LDA gives orthorhombic MgZnCu (No. 74) (+3.6% [100] uniaxial strain) an a-axis length of 5.087 Å, a unit-cell parameter b of 4.945 Å, a lattice parameter c of 6.815 Å, a density of 5.937 g/cm³, a mean nearest-neighbour (NN) spacing of 2.574 Å and a shortest Mg–X distance (X in the first shell) of 2.804 Å.
PBE predicts that monoclinic Cd7SSe2Te4 (No. 8) (+1.6% biaxial strain in (001), no Poisson relaxation) (remark: doubtful) has a strain-induced change in total energy of 3.628 meV atom⁻¹.
LDA gives rhombohedral magnesium zirconate (No. 161) a calculated band gap Eg of 4.59 eV.
PBE gives rock-salt lead telluride (No. 225) (+1.5% strain along the [111] axis, no transverse cell relaxation) a strain-induced change in total energy of 1.385 meV atom⁻¹ and a uniaxial tensile stress (negative in compression) of 0.841 GPa.
PBEsol predicts that rhombohedral La5YO9 (No. 146) (remark: doubtful: it includes the strain energy of another functional's geometry) has a formation energy per atom of -3.49 eV/atom.
SCAN predicts that orthorhombic ordered AlTe0.25Se0.25S0.5 (No. 42) (remark: doubtful: it includes the strain energy of another functional's geometry) has a formation energy per atom of -0.48 eV/atom.
PET-OMAD-S (machine-learned potential) gives LiAgS2 (Pnnm) (-0.75% uniaxial strain along [001]) a volume per atom of 17.5 Å3/atom.
PBE predicts that rhombohedral Hf2CN (No. 166) has a volume per atom of 12.1 Å3/atom.
SCAN predicts that Fe (Fm-3m) (remark: doubtful) has a DOS near EF (about ±0.2 eV) of 1.551 states/eV per atom, a mean Fermi velocity ⟨vF⟩ of 3.830 10⁵ m/s, a GH of 193.2 GPa, an aggregate Young's modulus Y (VRH) of 488.6 GPa, a c11 of 488.9 GPa and a c12 of 273.8 GPa. In experiments on Fe (Im-3m), the Young's modulus is 210 GPa (99% Fe). In experiments on Fe (bcc, Im-3m), the shear modulus is 81.6 GPa.
WC gives tetragonal PtMn (No. 123) (remark: doubtful: the run may have ended in a false, metastable or unconverged electronic or spin state) a DOS near EF (about ±0.4 eV) of 0.632 states/eV per atom and a largest local spin magnetic moment μ_spin of 3.481 μB. In experiments on PtMn (P4/mmm), the ordered moment is 4.3 μB (tetragonal, for Mn, 290 K).
PBE predicts that CoNi2O3 (P-3m1) has a calculated band gap Eg of 0.00 eV.
PW91 predicts that rhombohedral ordered PtGe0.25Si0.75 (No. 160) has a DOS near EF (about ±0.2 eV) of 0.214 states/eV per atom.
PBEsol predicts that monoclinic GeCO4 (No. 9) (remark: doubtful) has an avg. NN distance at the Ge site (4 neighbors) of 1.767 Å.
r2SCAN+SOC gives orthorhombic ordered Sc0.75In0.25N (No. 65) a volume per atom of 11.7 Å3/atom.
PET-OMAD-S (machine-learned potential) gives tetragonal LuZnAlC2 (No. 115) a c44 of 41.63 GPa, an isotropic Poisson ratio (VRH) of 0.273, a longitudinal sound velocity vl (polycrystalline) of 5.731 km s⁻¹, a transverse elastic wave velocity in the polycrystal of 3.203 km s⁻¹ and an elastic Debye temperature θD of 442.2 K.
SCAN predicts that tetragonal PbSrSn2O6 (No. 123) has an electron effective mass m* of 0.26 m_e.
HSE06@PBE gives SnSrZr2O6 (Amm2) a calculated min. direct gap of 4.413 eV.
PBE predicts that ZnNiBi2 (P-3m1) has a volume per atom of 22.4 Å3/atom.
PBE gives tetragonal Sr2CdAlBi4 (No. 119) a volume per atom of 31.5 Å3/atom.
HSE06@PBE gives trigonal ordered W0.5Mo0.5Se1.5Te0.5 (No. 156) (-1.5% [1-100] uniaxial strain) a calculated min. direct gap of 1.682 eV.
PBE gives monoclinic PdPtGe (No. 6) ((010) in-plane biaxial strain of -0.8%) a longest Pt bond length in the first coordination shell of 2.997 Å and a strain perpendicular to the (010) plane of 1.459 %.
PET-OMAD-S (machine-learned potential) gives In5AsSb4 (P4/mmm) (remark: without LO-TO splitting) a highest-frequency Γ mode without LO–TO splitting of 128 cm-1.
PBEsol predicts that a sheet of ZnTeO4 (on the lattice of ZnWO4) has an E_vac − E_CBM of 6.02 eV.
PET-OMat-S (machine-learned potential) gives rhombohedral B4AlNP4 (No. 160) a bulk elastic modulus of 155 GPa.
MACE-MPA-0 (machine-learned potential) predicts that monoclinic Cd3S2Se (No. 8) has a volume per atom of 27.6 Å3/atom.
PBEsol gives rhombohedral TiSi3O8 (No. 160) a calculated band gap Eg of 4.31 eV.
LDA predicts that orthorhombic selenium tetrabromide (No. 19) has a calculated band gap Eg of 1.38 eV.
r2SCAN predicts that rhombohedral Cs4TiGeCl12 (No. 166) (remark: without LO-TO splitting) has a highest-frequency Γ mode without LO–TO splitting of 355 cm-1.
PBEsol gives orthorhombic Ti3Al5 (No. 47) ((010) in-plane biaxial strain of +1%) a DOS near EF (about ±0.2 eV) of 0.601 states/eV per atom, a strain-induced change in total energy of 2.218 meV atom⁻¹ and a mean in-plane stress σ∥ (positive = tensile) of 2.182 GPa.
PBE predicts that monoclinic ordered Sn0.5Ge0.5Si2N4 (No. 6) has a shortest Si–X distance (X in the first shell) of 1.733 Å and a longest Si bond length in the first coordination shell of 1.816 Å.
PBE predicts that orthorhombic FeNi2Sn3 (No. 65) has a formation energy per atom of -0.02 eV/atom.
PBE+D3(BJ) gives tetragonal CuTlSe2 (No. 122) (+1.5% biaxial strain in (001), no Poisson relaxation) a calculated band gap Eg of 0.00 eV.